Calculated properties

- Sc5TiRu6 (#65), neutral ruthenium-on-scandium antisite (RuSc) (site 3 of 3), 36-atom host supercell, chemical potentials taken from the elemental phases: DFT-HSE06 (remark: doubtful: it includes the strain energy of another functional's geometry) formation energy 1.6 eV
- A15 Nb3Si, antimony-on-silicon substitution (SbSi), on 1 of 8 sublattice sites: DFT-PBEsol substitution energy 0.4 eV
- LaFeAl11 (#2), neutral aluminum vacancy (VAl) (next to 8 Al and 1 Fe), 26-atom host supercell, chemical potentials taken from the elemental phases: DFT-r2SCAN formation energy 0.8 eV
- (1 1 0) LaZn4 surface (#63), 10.6 Å slab: HISS density of states within about 0.2 eV of the Fermi level 0.497 states/eV per atom